Calculated properties

- amorphous mixed oxide of indium, gallium and zinc in the atomic proportions 1:2:1, O atom (bonded to 3 Ga; 2.73 Å from the defect) at an O vacancy holding two H (charge +2; as one H on metal and a hydroxyl; the missing O was bonded to 2 Ga and 1 Zn; nearest metals Ga at 1.6 Å, Zn at 2.7 Å, Ga at 2.8 Å, Ga at 2.8 Å and Ga at 3.1 Å): r2SCAN (remark: such values missed their lab check; a learned potential made the glass) ¹⁷O quadrupolar coupling constant C_Q 5.85 MHz, quadrupolar asymmetry parameter η_Q 0.12
- Si–N bond rupture upon HF attack on the silicon nitride model compound Si(OH)3-NHSiH3 in aqueous media, extra explicit waters: 2, etchant: 1 M, mechanism: associative: ωB97M-V/SMD//B3LYP-D4 (remark: this method missed its lab check) reactant complex (RC) electronic energy relative to infinitely separated reactants -34.3 kJ mol⁻¹, electronic energy of the first transition state (Si-F bond formation) relative to the separated reactants -14.8 kJ mol⁻¹, electronic energy of the adduct intermediate relative to the separated reactants -86.7 kJ mol⁻¹, second-step (Si–N bond scission) transition-state electronic energy relative to the reactants at infinite separation -69.5 kJ mol⁻¹, electronic energy ΔE of the product complex referenced to the free reactants -89.8 kJ mol⁻¹